DFT results

cubic Rh₇Ti in Fm3̄m was studied in GFN1-xTB (tight binding) (remark: without LO-TO splitting), where its top zone-centre optical mode equals 226 cm^-1.
Nb2CrMn in Fm-3m was studied in PBEsol, where its D(E) averaged from about 0.2 eV below to about 0.2 eV above EF equals 0.795 states/eV per atom and its average electron speed at the Fermi level equals 4.008 10⁵ m/s.
Within PBEsol, trigonal AgYSeS in P3m1 (m/n superlattice, m = 1, n = 1) is found to have a Debye temperature ΘD from the average sound velocity of 213.8 K.
Within r²SCAN+rVV10, trigonal Sn₅C in P3m1 is found to have a volume per atom of 28.4 Å³/atom.
tetragonal PbHgCu₂S₄ in I4̄2m (at 2 GPa) was studied in WC, where its D(E) averaged from about 0.2 eV below to about 0.2 eV above EF equals 0.240 states/eV per atom.
tetragonal AlAuLaSi₂ in I4mm was studied in HSE06, where its enthalpy of formation equals -0.56 eV per atom.
A-type lanthanum(III) oxide (ε_[112̄0] = +3%, uniaxial) was studied in PBEsol+D3(BJ), where its E_strain equals 4.491 meV/atom and its uniaxial stress (+ tensile, − compressive) equals 3.183 GPa.
cubic MnMo₂W in F4̄3m was studied in HSE06, where its D(E) averaged from about 0.2 eV below to about 0.2 eV above EF equals 0.548 states/eV per atom, its average electron speed at the Fermi level equals 4.299 10⁵ m/s, its isotropic shear modulus μ (Hill approximation) equals 141.6 GPa, its VRH-averaged elastic modulus E equals 364.9 GPa, its C11 equals 508.3 GPa and its C12 equals 178.1 GPa.